Calculated properties

At the r2SCAN on r2SCAN+rVV10 geometries level, a surface Ti atom (bonded to 7 Si, and to O and C of the adsorbate; level with the adsorbate-free surface's top heavy atom; one of 2 alike) beside intact adsorbed W(CO)6 on clean (001) face of TiSi2 in the C54 structure (at a coverage of 0.64/nm²) (remark: the thin slab distorts; the surface is metastable, as it has a lower form; at best metastable, as a reacted form is lower) shows a ground-state Bader charge of Ti of 1.47 e, a Q_Bader of Ti (final state, incl. core-hole charge) of 1.06 e and a difference between the highest and lowest initial-state Ti 2p3/2 shifts of like atoms of 0.18 eV. According to r2SCAN on r2SCAN+rVV10 geometries, a surface Ti atom (bonded to 5 N, and to C of the adsorbate; 0.1 Å above the adsorbate-free surface's top heavy atom) beside intact adsorbed pyridine on bare (100) face of TiN (at a coverage of 0.86/nm²) has a ground-state Bader charge of Ti of 1.89 e and a Q_Bader of Ti (final state, incl. core-hole charge) of 1.52 e.